DFT results

r²SCAN run on monoclinic Pd11Ag24I (Cm) finished: magnetization M = 0.00 Bohr magnetons per atom
r²SCAN, harmonic run on K2PbI4 (Cmmm) finished: lowest Γ-point optical phonon frequency (r2SCAN, negative if imaginary) = 27 cm-1, r2SCAN frequency of the highest-lying Γ phonon before the LO-TO correction = 127 cm-1, min. cell-doubling phonon freq. (r2SCAN, imaginary as negative) = -4 cm-1, upper limit of the r2SCAN phonon spectrum = 135 cm-1
r²SCAN run on hexagonal Fe6GeAs (P-6m2) finished: maximum magnetic moment on an individual atom = 2.73 Bohr magnetons, saturation magnetic polarisation Js = 1.85 T, spin polarization ratio at the Fermi energy (absolute value) = 32 %, energy gain of the FM state over the most stable alternative spin configuration = 64 meV per magnetic atom
r²SCAN run on kullerudite (nickel diselenide) finished: bulk elastic modulus = 78 GPa
r²SCAN, from the Fermi surface run on B2 HfNi finished: ⟨ħω_p⟩ = 6.04 eV
r²SCAN+rVV10 run on orthorhombic KCa2YTe4 (Cmmm) finished: magnetization M = 0.00 Bohr magnetons per atom
r²SCAN run on Cs2Ni3C14Bi4 (P6/m) finished: formation energy from the elements = -0.01 eV atom⁻¹
GGA-PBEsol run on hexagonal ScHSe (P-6m2) finished: magnetization M = 0.00 Bohr magnetons per atom
r²SCAN+rVV10 run on trigonal LiGe10MoTe8Se4 (P3m1) finished: V/N = 25.2 A^3/atom
r²SCAN+D4 run on monoclinic Hf2Te13 (C2/m) finished: E_exf = 14.3 meV/Å²
r²SCAN run on rhombohedral NaY11C6 (R-3m) (remark: the magnetic order is undecided) finished: magnetization M = 0.01 Bohr magnetons per atom
r²SCAN+rVV10 run on monoclinic AgCuSnTe3 (P21/m) finished: shear modulus of elasticity = 12 GPa, elastic modulus (E) = 32 GPa
r²SCAN+rVV10 run on triclinic CdIn10GeTe13Se5 (P1) finished: V/N = 33.7 A^3/atom
r²SCAN run on cubic LiCu3(211) surface (Pm-3m) finished: surface energy γ = 1.39 J m-2
r²SCAN run on orthorhombic W2GaGeSi2 (Aem2) finished: magnetization M = 0.00 Bohr magnetons per atom
HSE run on orthorhombic Li2CdSiSe4 (Pna21) finished: calculated energy gap = 3.26 eV